Simulation summary

DFT (LDA) predicts that the perovskite modification of SrTiO3 ((110) film clamped to the lattice of SrNbO3, space group Cc, pseudocubic axes a ≤ b) (remark: not checked against measurements; the cell is polar, so this may be a frozen ferroelectric's response; its symmetry isn't settled; omits the quantum motion that keeps real SrTiO3 non-polar) has an ionic polarization calculated from formal charges of 24.2 μC cm⁻².
DFT (PBEsol) gives P substituting for Sc at the Σ3 (112)[1-10] symmetric tilt grain boundary in L12 Al3Sc (number of solute atoms per unit GB area = 0.61 nm⁻²) (remark: not checked against measurements) a segregation energy from the same sort of site in bulk Al3Sc (negative if bound) at the most stable site of -1.98 eV.
r²SCAN+rVV10 predicts that a loss peak (mostly the Si-H stretch of SiH bonded to three Si) in the infrared difference spectrum (after less before, reacting groups only, field normal to the surface, 20 cm-1 line width) of the step Si-H* + HfCl4 → Si-HfCl3* + HCl on Si(110) with each topmost Si atom capped by a single H (supercell cross-section 1.3 nm²) (remark: the product may have lower forms) has a ν̃_harm of 2145 cm⁻¹.
RPBE//rev-vdW-DF2 predicts that the SiCl3CH3(a) → SiCl2CH3(a) + Cl(a) step on the C49-TiSi2(021) slab terminated by Si (bulk cell with a < c < b) (remark: not checked against measurements) has a ΔE of reaction with adsorbates at infinite separation of -0.47 eV.
r²SCAN+rVV10 predicts that a surface Mo atom (bonded to O, H and 10 Mo; 1.2 Å below the adsorbate-free surface's top heavy atom; one of 5 alike) beside reacted trisilylamine (split into H6NSi3 (on Mo and O) and 3 × H (on Mo)) on Mo(110) surface with a 1/2 ML (2×1) oxygen overlayer in threefold sites (at a coverage of 0.89/nm²) (remark: other products may be lower) has a molybdenum–oxygen bond length of 2.03 Å, a molybdenum–hydrogen bond length of 2.07 Å, a Mo-Mo bond length (min) of 2.62 Å and a longest Mo–Mo bond length of 3.23 Å.
CCSD(T)//ωB97X-D3(BJ) gives the fragmentation of gaseous B(SiH3)Cl2 into BCl2 and SiH3⁻ upon electron capture (remark: not checked against measurements) an E_th (thermochemical, 0 K) of 2.29 eV.
r²SCAN+rVV10 predicts that the band of the symmetric Si-O stretch of O bonded to two Si (mixed with the motion of the slab's own bonds; skeletal bend at Si bonded to C and three O; one mode per cell) at the reacting site after the step O-H* + SiPh(OMe)3 → O-SiPh(OMe)2* + MeOH on SiO2(101) (α-cristobalite, 4.9 single silanols/nm²) (supercell cross-section 1.6 nm²) (remark: the product may have lower forms; less sure, as it couples to atoms that were held) has a share of the assigned vibration in the band of 23 %.
DFT (r2SCAN) predicts that HfO2, o-phase, Pbca, antipolar (in-plane lattice fixed to the polar phase's (111) plane at -3% biaxial strain, most stable orientation of this phase) (remark: not checked against measurements) has a total energy relative to the ferroelectric orthorhombic (Pca2_1) film of -26.3 meV per formula unit.
transition-state theory on rev-vdW-DF2//r²SCAN+rVV10 gives the reaction EtOH → C2H5O* + H* (by C-H scission; EtOH = ethanol) on clean (0001) facet of Ru (supercell area 1.01 nm², p_gas = 10 Pa) (remark: this method missed its lab check on sticking probabilities) an Arrhenius parameter E_a for the rate constant from the adsorbed state at 250 °C of 0.46 eV, a log10(k/s⁻¹) from the adsorbed state at 250 °C of 7.6, a log10 of the rate constant of the reverse reaction in s⁻¹ at 250 °C of 5.8 and a log10 of the reactive uptake coefficient at 250 °C of -1.8.
r²SCAN ΔSCF predicts that an In atom (neighbours O at 2.09, 2.12, 2.12, 2.21 and 2.51 Å; nearest metal Ga at 3.13 Å; 2.74 Å from the defect) at interstitial H (charge +1; as a hydroxyl; nearest metals Zn at 2.5 Å, In at 2.6 Å, In at 2.6 Å, In at 2.7 Å and Ga at 2.9 Å) in amorphous InGaZnO4 of low density (5.53 g/cm³) (remark: not checked against measurements; a learned potential made the glass; without the cell's charged background, about 0.2 eV higher per unit of positive charge) has an In 3d core-level binding energy shift relative to the In average in the defect-free film of 0.70 eV.
r²SCAN+rVV10 gives HfO2:(La,W) in the polar Pca2₁ phase, on 12.5% and 6.25% of cation sites respectively (zero stress, one Hf26La4W2O64 special quasirandom structure (SQS)) an average QTAIM atomic charge of La of 2.15 e, an average QTAIM atomic charge of Hf of 2.72 e, an average QTAIM atomic charge of W of 3.11 e and an average QTAIM atomic charge of O of -1.34 e.
r²SCAN+rVV10 predicts that wurtzite GaN with 41.7% Sc on the cation sublattice ((0001) layer biaxially strained by -1%, one Ga28Sc20N48 quasirandom cell, no configurational averaging) has an effective CN of Ga of 4.0, an average bond length of Ga of 1.958 Å, an effective CN of Sc of 4.0, an average bond length of Sc of 2.071 Å, an effective CN of N of 3.9 and an average bond length of N of 1.997 Å.
PBEsol on r²SCAN+rVV10 geometries predicts that a vacant O site at the 180° domain wall lying in the (010) plane of the polar o-phase (Pca2₁) of Hf0.5Zr0.5O2 (opposite sign of tetragonal distortion in the two domains, no polar-layer offset, local Pbca structure, cations layered along [001], defect of charge +2 at fractional coordinates (0.25, 0.75, 0.25) of the paraelectric parent, 3-coordinated oxygen site, wall area 53 Å² per defect, oxygen crosses the cation plane as the wall moves) (remark: not checked against measurements; uncorrected for its images' field, which can attract the wall) has an easier-direction activation barrier for a domain-wall step across the defect of 0.900 eV, a harder-direction activation barrier for a domain-wall step across the defect of 1.017 eV, an E_a for domain-wall motion past the defect (overall, easy direction) of 1.054 eV and an overall energy barrier for the domain wall to pass the defect, harder direction of 1.055 eV.
r²SCAN+rVV10 predicts that the reaction Si-O + HBr → Si-Br + H-O of one molecule with one Si-O bond in carbon-doped oxide (SiCOH) with two CH3 for every three Si (amorphous Si27C18O45H54 model) (one site picked for a low-lying TS, d(Si–O) = 1.65 Å, ∠Si–O–Si = 127°, attacked Si bound to 3 O + 1 C, leaving O to 2 Si) (remark: the glass is a bond-switching model) has a zero-point vibrational energy correction for the pre-reactive complex with respect to the separated molecule and glass of 0.05 eV and a ΔE_ZPE for the reaction (starting from the free gas and the empty glass) of 0.12 eV.
r²SCAN+rVV10//rev-vdW-DF2 gives the reaction Ni(dmap)* → Ni(CH3N(CH3)CH2C(CH3)O)* + H* on Ni(111) (dmap: 1-dimethylamino-2-propoxide) (remark: the same calculation in rev-vdW-DF2 missed its lab check) a forward activation barrier from the adsorbed reactant of 1.04 eV.
vdW-DF2 gives SiH3(NEt2) adsorbed on bare Cu(111) (associative (non-dissociative) adsorption at 1.14 nm⁻²) (remark: the same calculation in r2SCAN+rVV10 missed its lab check) an adsorption energy (negative if bound) of -0.49 eV.